PBEsol run on Sr₂SeH₂ (I4/mmm) (remark: without LO-TO splitting) finished: highest phonon wavenumber at q = 0 (without LO–TO splitting) = 929 cm⁻¹
PBEsol run on RbCdYF₆ (P312) (remark: without LO-TO splitting) finished: highest phonon wavenumber at q = 0 (without LO–TO splitting) = 445 cm⁻¹